Calculated properties

- SrSc₄Si₅O₁₇ (P2₁/m): r2SCAN0 ΔHf -3.50 eV per atom
- Zr₇N₆H₂ (R3̄m): r2SCAN meta-GGA ΔHf -1.69 eV per atom